[PBEsol] Mn2ZnTe3 in P-3m1, neutral Mn-on-Te antisite (next to 3 Mn and 3 Zn), 24-atom cell: mean radial shift ⟨Δr⟩ of the defect's first neighbours (negative if inward) = -0.874 angstrom, maximum host-atom displacement Δr_max = 1.074 angstrom
[PBE0@PBE] (001)-oriented wolframite indium niobate surface, 10.4 Å film: calculated smallest valence-to-conduction band gap at the same k-point = 5.062 eV